Calculated properties

Si replacing C near the interface between nitrided SiO2 and the 4H-SiC(11-20) substrate (2.1 Å into the 4H-SiC from interface 2, at a site bonded to 4 Si) was studied in hybrid DFT (HSE06) (remark: one site in one model; this method missed its lab check; includes rebonding), where its vertical level above valence band of 4H-SiC (charge +2 to +1) equals 2.26 eV, its relaxation energy after the vertical transition (charge +2 to +1) equals 2.25 eV and its mass-weighted displacement ΔQ between the charge states (+2/+1) equals 6.5 amu^½ Å.